Calculated properties

Task: estimate the HSE06 result for the tetragonal Pt₂ThB₂C(100) surface in #139 (7.6 Å slab).
Answer: computed bandgap energy 0.00 eV
Measurements on bulk Pt2ThB2C (LuNi2B2C type, I4/mmm) find a band gap of 0 eV (a metal, no gap).